DFT results

alpha-alumina (#167), La atom occupying an Al lattice site (La_Al), charge +1, spin 1/2, about C1 symmetry, nucleus: Al with 6 O at 1.78 to 2.05 Å, 2.01 Å from the atom with the most spin by PBEsol on HSE06 geometries → ²⁷Al CQ 5.61 MHz, site spin magnetisation (Voronoi-cell integration) -0.005 electrons
wurtzite AlN (P63mc), C on N's site, charge 0, spin 1/2, about Cs symmetry, nucleus: Al with 3 N at 1.87 to 1.92 Å and 1 C at 1.95 Å, 1.95 Å from the atom with the most spin, mean of 2 alike by DD-PBE0 on HSE06 geometries → ²⁷Al CQ 4.07 MHz, site spin magnetisation (Voronoi-cell integration) 0.021 electrons